Simulation summary

a B1-MgO/B1-ZnO (110) superlattice (2 and 2 cation planes in turn, stress-free, space group Pmmn) was studied in r2SCAN+rVV10 (remark: not checked against measurements), where its average bond length dav of Mg equals 2.096 angstrom, its length of the shortest bond to any magnesium atom equals 2.090 angstrom, its effective coordination number of Mg equals 6, its maximum Mg displacement from the ideal position equals 0.00 angstrom, its average bond length dav of Zn equals 2.127 angstrom and its length of the shortest bond to any zinc atom equals 2.110 angstrom.